First-principles data

Formula & Space group & Theory & Remark & Formation enthalpy [eV per atom] \\
\hline
Sr₂PdPtSb₂ & No. 7 & MACE-MPA-0 (machine-learned potential) & - & -0.94 \\
Ba₂AgO₂F & No. 166 & HSE06 & - & -2.35 \\
Co₄Ni₂AlIn₅ & No. 139 & r²SCAN & doubtful: the cells may be in different spin or electronic states, so their differences needn't come from the stated change & 0.04 \\
YAgIn₅ & No. 123 & HSE06 & - & -0.28 \\
Rh₂PtAl & No. 123 & PET-OMat-S (machine-learned potential) & - & -0.55 \\
Mg₂SrS₃ & No. 164 & WC & doubtful: it includes the strain energy of another functional's geometry & -1.69 \\
HgZn₃S₂Se₂ & No. 35 & GGA-PBEsol & - & -0.59 \\
GaGe₅ & No. 187 & GGA-PBEsol & - & 0.23 \\